Crystal  Symmetry  Method  Remark  Formation energy referenced to the Fm3̄m phases of Cs₂SrMnBr₆ and Cs₂SrMnI₆ [meV atom⁻¹]
Cs2SrMnI5Br  I4mm  MACE-MPA-0 (machine-learned potential)  doubtful: the cell and its end members may not have kept one structure  -0.063
Cs2SrMnI4Br2  I4/mmm  HSEsol  doubtful: the cell and its end members may not have kept one structure  1.351